First-principles data

HSE06, with the vacuum from r²SCAN run on Ba2WO2N2 in P21/c, (010) surface finished: electron affinity χ calculated with HSE06 = -0.20 eV, IP (HSE06, most stable facet) = 3.85 eV